Computed values

We ran DFT-HSE06 on the (010) face of monoclinic PbCdSn2Te4 (lead cadmium tin telluride) [C2/m, #12] (8.8 Å thick film) and found that its electron affinity is 4.00 eV. We ran r2SCAN+rVV10 on the (11-20) face of hexagonal MgCuP (magnesium copper phosphide) [P63mc, #186] (5.9 Å thick film) (remark: doubtful: the cells may differ in a second way, such as a distortion that only some of them made, so their differences needn't come from the stated change) and found that its IP is 4.83 eV. When rhombohedral ordered Zr1.5Ti1.5Ir [R32, #155] is calculated with vdW-DF3-opt2 (remark: doubtful: it includes the strain energy of another functional's geometry), the mixing energy relative to Ti3Ir and Zr3Ir in the Pm-3n structure is 35.05 meV atom⁻¹. When Na2Li2SrP2 [R-3m] is calculated with DFT-r2SCAN, the formation energy from the elements is -0.83 eV/atom. When a (110) slab of Ta-Au-Ag compound TaAuAg (around 8 angstroms thick, outermost silver swapped out for copper) is calculated with DFT-PBEsol, the average nearest-neighbour interatomic distance is 2.705 Å, the distance between the outermost atomic planes is 6.009 Å and the first-neighbor distance from a substitutional site to the film's host atoms is 2.619 Å. We ran HISS on the (010) face of orthorhombic Ca-Cd-Bi compound Ca2CdBi2 [Cmc21, #36] (17.5 Å thick film) and found that its calculated band-gap energy is 0.81 eV. When the neutral point defect Vac_Pt in monoclinic Sr-Y-Pt-Ga compound SrYPt2Ga2 [C2/m, #12] (calculated in a cell of 24 atoms) is calculated with DFT-PBEsol, the density of electronic states g(E) within roughly 0.4 eV on either side of the Fermi level is 0.641 states/eV per atom. We ran DFT-r2SCAN on a neutral Sc-on-Zn antisite in Sc4PtZn2Ga [R-3m] (32-atom cell) and found that its average outward displacement of the defect's nearest neighbors is 0.117 Å and its largest displacement of a host atom is 0.211 Å. We ran DFT-r2SCAN on the point defect K_Ba in tetragonal Ba-Pt-Ga-Sn compound BaPtGaSn2 [I4mm, #107] (1 of 5 replaced) and found that its density of electronic states g(E) within roughly 0.4 eV on either side of the Fermi level is 0.379 states/eV per atom. We ran HSEsol on the neutral point defect Se_i in monoclinic Cd5SSeTe3 [Cm, #8] (calculated in a cell of 30 atoms) and found that its calculated widest gap in the density of states around EF is 1.078 eV and its calculated gap between the highest occupied and lowest unoccupied levels is 1.078 eV. We ran DFT-HSE06 on monoclinic LaScO2 (lanthanum scandium oxide) [C2/m, #12] and found that its calculated band-gap energy is 0.00 eV. We ran DFT-HSE06 on tetragonal ordered Hg0.5Zn0.5Te [I-42d, #122] and found that its calculated band-gap energy is 0.95 eV. We ran HSE06+D3(BJ) on a 2D sheet of orthorhombic SnZrSSe3 [Pmn21, #31] (1 monolayer) and found that its calculated band-gap energy is 0.53 eV. We ran DFT-r2SCAN on the neutral point defect Vac_Hf (15-fold site) in orthorhombic Hf-Al compound Hf4Al3 [Cmmm, #65] (calculated in a cell of 28 atoms) and found that its density of electronic states g(E) within roughly 0.4 eV on either side of the Fermi level is 0.589 states/eV per atom. When trigonal Fe-Co-Ni compound FeCo3Ni2 [P3m1, #156] is calculated with HISS, the calculated band-gap energy is 0.00 eV. We ran DFT-r2SCAN on a neutral Al vacancy in LaAlTa2O8 [Cm] (48-atom cell) and found that its average outward displacement of the defect's nearest neighbors is 0.299 Å and its largest displacement of a host atom is 0.874 Å. When the point defect Mn_Ni (10-fold site) in tetragonal V-Ni-In compound VNi5In [P4/mmm, #123] (1 of 20 replaced) is calculated with DFT-r2SCAN, the density of electronic states g(E) within roughly 0.4 eV on either side of the Fermi level is 0.685 states/eV per atom, the spin polarisation in the vicinity of the Fermi level is -23.67 %, the total spin moment ms of the cell is 2.425 μB and the largest single-site spin moment (m_max) is 3.592 μB. When Lu substituting for Y in LaYOs4 [F-43m] (1 in 4) is calculated with DFT-r2SCAN, the substitution energy is -0.04 eV. When the (10-10) face of trigonal Cs2CaCdI6 (cesium calcium cadmium iodide) [P-3m1, #164] (14.3 Å thick film) is calculated with r2SCAN+D4, the γ_surf is 0.11 J/m^2. We ran MS-PBEl on monoclinic Sb2Te5 [C2/m, #12] (remark: doubtful: it includes the strain energy of another functional's geometry) and found that its formation energy from the elements is 0.03 eV/atom. When monoclinic Ag-Zn compound AgZn4 [C2/m, #12] is calculated with PET-MAD-S 1.6 (machine-learned potential), the wavenumber of the lowest-lying optical phonon at the Brillouin zone centre (negative if imaginary) is 79.86 cm⁻¹. We ran r2SCAN+D3(BJ)-ATM on the (100) face of tetragonal Rb4IrO4 (rubidium iridium oxide) [I4/m, #87] (4.1 Å thick film) (remark: not the ground state; doubtful: it includes the strain energy of another functional's geometry) and found that its γ_surf is 0.53 J/m^2. We ran HSE12 on the (010) face of orthorhombic Pb3SeTe2 [Pmmn, #59] (6.4 Å thick film) and found that its calculated Eg^dir is 1.826 eV. We ran DFT-r2SCAN on the neutral point defect Vac_Ge (site 1 of 8) in monoclinic Ge2Si [Cm, #8] (calculated in a cell of 72 atoms) (remark: doubtful: a label or description may not fit the structure that was computed) and found that its average outward displacement of the defect's nearest neighbors is -0.619 Å and its largest displacement of a host atom is 2.185 Å. We ran BEEF-vdW on the neutral point defect Vac_Ni (site 2 of 4) in monoclinic Mg-Y-Ni compound MgY3Ni8 [Cm, #8] (calculated in a cell of 36 atoms) and found that its density of electronic states g(E) within roughly 0.4 eV on either side of the Fermi level is 0.783 states/eV per atom. When monoclinic Ga6InP3Sb4 [Cm, #8] is calculated with DFT-HSE06, the calculated gap between the highest occupied and lowest unoccupied levels is 0.049 eV. We ran DFT-r2SCAN on the neutral point defect H_i in trigonal barium dibromide [P31m, #157] (calculated in a cell of 27 atoms) and found that its calculated widest gap in the density of states around EF is 2.074 eV and its calculated gap between the highest occupied and lowest unoccupied levels is 2.074 eV. We ran r2SCAN+D3(BJ) on the (010) face of orthorhombic gallium(II) oxide [Immm, #71] (4.0 Å thick film) and found that its electron affinity is 2.72 eV. We ran DFT-HSE06 on a neutral K interstitial in BaSi2 [P4332] (24-atom cell, Si-rich) (remark: doubtful: it includes the strain energy of another functional's geometry) and found that its formation energy E_f is 4.91 eV. When orthorhombic Sc-Pt-Ga compound ScPtGa [Pnma, #62] is calculated with DFT-r2SCAN, the density of electronic states g(E) within roughly 0.4 eV on either side of the Fermi level is 0.489 states/eV per atom. We ran DFT-PBEsol on orthorhombic Li5ReN4 (lithium rhenium nitride) [Pmmn, #59] and found that its calculated widest gap in the density of states around EF is 2.894 eV and its calculated gap between the highest occupied and lowest unoccupied levels is 2.894 eV. When trigonal Mg-Y-Rh compound MgY2Rh3 [P-3m1, #164] is calculated with PET-OMat-S (machine-learned potential), the wavenumber of the lowest-lying optical phonon at the Brillouin zone centre (negative if imaginary) is 54.44 cm⁻¹.